Calculations on ThSb2 in P4/nmm with r2SCAN+rVV10 yield a σ_abs/V for a small spherical nanoparticle in water at λ = 400–700 nm of 12 μm²/μm³ and a σ_abs/V for a small spherical nanoparticle in water at λ = 700–1350 nm of 7.3 μm²/μm³. Calculations on tetragonal Cu2 Ga1 In1 Pd2 Ti2 in P4̄m2 with DFT (r2SCAN) yield a 4p orbital population per Ga atom (occupied states) of 2.8 and a Ga 4p-band center vs. E_F (occupied states) of -3.33 eV. Calculations on orthorhombic Ga5 Ge1 in Cmmm with DFT (r2SCAN) yield a product of resistivity and electron mean free path along the least favourable axis of 7.00 ×10⁻¹⁶ Ω m². With DFT (r2SCAN), we obtain for monoclinic Bi1 Cu1 Hf2 in P2₁/m a σ_abs/V for a small spherical nanoparticle in water at λ = 400–700 nm of 12 μm²/μm³ and a σ_abs/V for a small spherical nanoparticle in water at λ = 700–1350 nm of 6.5 μm²/μm³. With DFT (r2SCAN), we obtain for AgCu(SeO4)2 in P-1 an electron effective mass m_n* (density of states) of 5.3 m_e, a N_c at 300 K of 3.1e+20 per cm³, a spacing of the two lowest conduction bands in the spin channel of the CBM of 0.04 eV, an effective hole mass of 4.1 m_e, a valence band DOS mass of 4.4 m_e and a 300 K effective density of valence-band states N_V of 2.3e+20 per cm³. Calculations on monoclinic Er4 Ge4 In1 Ni2 in C2/m with DFT (r2SCAN) yield a real permittivity ε′ at 633 nm of 6.0 and an absorptive part ε_2 of the complex permittivity for 633 nm light of 21. Calculations on PbMo3O6(PO4)2 in P21/m with r2SCAN+U yield a 6s orbital population per Pb atom (occupied states) of 1.9, an occupied Pb 6s band center relative to the valence band maximum of -6.09 eV, a 6p orbital population per Pb atom (occupied states) of 0.7, an occupied Pb 6p band center relative to the valence band maximum of -4.82 eV, a 4d orbital population per Mo atom (occupied states) of 3.5 and an occupied Mo 4d band center relative to the valence band maximum of -5.02 eV. Calculations on monoclinic K2 Ni2 S4 U1 in C2/m with hybrid DFT (HSE06) yield a calculated direct band gap of 1.79 eV. With DFT (r2SCAN), we obtain for monoclinic Au6 Ge2 Sb1 in C2/m a N(E_F) with SOC of 0.36 per eV per atom. Calculations on rhombohedral Cd1 Cu1 F6 in R3̄ with DFT (r2SCAN) yield a net spin moment of 0.12 Bohr magnetons per atom. Calculations on Y2CuS in Cmcm with DFT (r2SCAN) yield an atomic volume of 21.6 Å³ per atom. Calculations on orthorhombic C1 Ca4 O9 Tl2 in Imm2 with DFT (r2SCAN) yield a 2p orbital population per O atom (occupied states) of 5.1 and an occupied O 2p band center relative to the valence band maximum of -2.40 eV.